formula & symmetry & theory & cell volume per atom [A^3/atom] \\
\hline
monoclinic S2 Se3 Sn5 & C2/m, monoclinic & DFT (PBEsol) & 25 \\